DFT results

GGA-PBEsol gives W-site Co impurity at the edge dislocation (b = 1/2⟨111⟩) in wolfram (W) (Im-3m) (Burgers vector b = 1/2⟨111⟩, ξ = ⟨112⟩, glide on (110), linear defect density of 1 per 7.7 Å) a distance of its best site from the core's centre of 0.8 Å.